DFT results

crystal & space group & system & functional & remark & result \\
\hline
CaPtP(11-20) & P-6m2 & film thickness 16.1 Å & DFT-HSE06 & - & mean density of states in a window of roughly ±0.2 eV centred on EF 0.357 states/eV per atom \\
TlCNS & Pbcm & (010) surface, 6.7 Å film & DFT-r2SCAN & - & average nearest-neighbour interatomic distance 1.701 Å; vertical distance between the film's topmost and bottommost nuclei 5.539 Å; minimum nearest-neighbour distance 1.179 Å \\
AlB3As4 & R3m & Si substituting for As (site 4 of 4), 1 in 16 & rMS-RPBEl & doubtful: it includes the strain energy of another functional's geometry & energy of substitution 0.2 eV \\
FeSeS(001) & P213 & film thickness 8.3 Å & DFT-HSE06 & - & E_vac − E_VBM 5.9 eV \\
AlTiSiN(10-10) & P63mc & film thickness 12.3 Å & DFT-PBEsol & doubtful: the cells may differ in a second way, such as a distortion that only some of them made, so their differences needn't come from the stated change & γ_surf 1.5 J m-2 \\
Fe2Al & I4/mmm & (100) surface, 5.7 Å film & DFT-HSE06 & doubtful: it includes the strain energy of another functional's geometry & γ_surf 1.9 J m-2 \\
Ir4Zn5 & I4/mmm & (110) surface, 11.2 Å film & HSEsol & - & calculated band-gap energy 0.0 eV \\
VMo2(110) & Cmcm & film thickness 12.0 Å & r2SCAN+SOC & - & mean density of states in a window of roughly ±0.2 eV centred on EF 0.818 states/eV per atom \\
CaAuAs & P63mc & - & DFT-PBEsol & - & lattice parameter a 4.387 Å; lattice parameter c 7.796 Å \\
GdNi4As2(100) & P42/mnm & film thickness 10.8 Å & DFT-PBEsol & - & magnetization M 1.0 μB/atom \\
AgCuIn2Bi2(110) & F222 & film thickness 9.7 Å & DFT-HSE06 & doubtful: it includes the strain energy of another functional's geometry & γ_surf 0.4 J m-2 \\
ordered CsK0.5Rb0.5Se3 & Cm & - & SCAN & - & calculated band-gap energy 1.1 eV \\